With AFQMC on cohesion (with the RPA's size correction), we obtain for Cs₂RbAu₃As₂ (R3̄m) a cohesive energy by AFQMC of 2.846 eV per atom and a share of the cohesive energy that comes from correlation of 58 %.
With AFQMC on cohesion (with the RPA's size correction), we obtain for BaSrMgTeO6 (F-43m) a cohesive energy by AFQMC of 4.98 eV per atom and a share of the cohesive energy that comes from correlation of 42.7 %.
With AFQMC on cohesion (with the RPA's size correction), we obtain for SrAlSi₅O₂N₇ (P1) a cohesive energy by AFQMC of 6.02 eV per atom and a share of the cohesive energy that comes from correlation of 34 %.
Calculations on Ag₂ZrTeO₆ (R3) with AFQMC on cohesion (with the RPA's size correction) yield a cohesive energy by AFQMC of 4.64 eV per atom and a share of the cohesive energy that comes from correlation of 47 %.
Calculations on CdI2-type magnesium diiodide (P3̄m1) with AFQMC on cohesion (with the RPA's size correction) yield a cohesive energy by AFQMC of 2.741 eV per atom and a share of the cohesive energy that comes from correlation of 36 %. Experiment gives MgI2 (P-3m1) a cohesive energy of 174.3 kcal/mol (298 K).
With AFQMC on cohesion (with the RPA's size correction), we obtain for Li₂BeI₄ (I4̄2m) a cohesive energy by AFQMC of 2.888 eV per atom and a share of the cohesive energy that comes from correlation of 31 %.
Calculations on AgZn₂GaSe₄ (I4̄2m) with AFQMC on cohesion (with the RPA's size correction) yield a cohesive energy by AFQMC of 3.088 eV per atom and a share of the cohesive energy that comes from correlation of 42 %.
With AFQMC on cohesion (with the RPA's size correction), we obtain for rhombohedral germanium(II) telluride a cohesive energy by AFQMC of 3.185 eV per atom and a share of the cohesive energy that comes from correlation of 65 %. Measurements on it find a cohesive energy of 589 kJ/mol (heats of formation).
Calculations on KLiBeO₂ (C2/c) with AFQMC on cohesion (with the RPA's size correction) yield a cohesive energy by AFQMC of 4.551 eV per atom and a share of the cohesive energy that comes from correlation of 33 %.
Calculations on beryllium telluride (F4̄3m) with AFQMC on cohesion (with the RPA's size correction) yield a cohesive energy by AFQMC of 3.498 eV per atom and a share of the cohesive energy that comes from correlation of 35 %. In the lab, it shows a cohesive energy of 661 kJ/mol (heats of formation).
Calculations on calcite-type InBO3 (R-3c) with AFQMC on cohesion (with the RPA's size correction) yield a cohesive energy by AFQMC of 5.70 eV per atom and a share of the cohesive energy that comes from correlation of 32 %.
With AFQMC on cohesion (with the RPA's size correction), we obtain for CsLiMgS2 (I-4m2) a cohesive energy by AFQMC of 3.638 eV per atom and a share of the cohesive energy that comes from correlation of 31 %.